DFT results

At the transition-state theory on r2SCAN+rVV10 (no better than guessing on published processes) level, the initial uptake of tricarbonyl(trimethylenemethane)ruthenium after the inhibitor (dimethylamino)trimethylsilane (100 Pa; a layer with a one-molecule gap in each cell wherever it stays, which leaves NiSi(010) with none) on bare NiSi(010), in the setting Pnma, whose b is the shortest axis versus amorphous SiO2 with 4.1 OH per nm² (p_precursor = 10 Pa) (remark: this method missed its lab check on sticking probabilities; first steps on ideal surfaces, not a film's selectivity; one patch of a glass that a learned potential made; the reference surface relaxed to a lower form; the slab has a lower form; this approach missed its lab check on selectivity; uptake on NiSi(010) may be too high; uptake on SiO2 is rough) shows a log10 of the uptake rate ratio, NiSi(010) versus SiO2, 150 °C of 18.1.